{"compound": "rhodium monosilicide", "space_group": "Pnma, #62", "system": "Re_i migration, lattice constants ordered as b < a < c", "method": "r2SCAN meta-GGA", "remark": "not checked against measurements", "diffusion barrier along [010] [eV]": 1.39, "activation energy for migration within the (001) plane [eV]": 2.38, "migration barrier in all three dimensions [eV]": 2.46, "solution energy at the highest saddle point, relative to bulk Re [eV]": 5.44, "energy of the true interstitial relative to the lowest-energy configuration, in which it occupies a host site [eV]": 0.40, "E_m for the direct interstitial mechanism, solute never residing on a host site [eV]": 0.99}
{"compound": "vacant Ga site near the interface of pseudomorphic Al0.5Ga0.5N on GaN(0001)", "system": "4.1 Å into the Al0.5Ga0.5N from interface 1, the Ga face, (0001), of GaN against Al0.5Ga0.5N, at a site bonded to 4 N, Fermi level at the VBM of GaN, against α-Ga", "method": "r2SCAN meta-GGA", "remark": "one site in one model; not checked against measurements", "E^f (q = 0) [eV]": 7.42, "E^f (q = -1) [eV]": 8.32, "E^f (q = -2) [eV]": 9.64, "E^f (q = -3) [eV]": 11.29}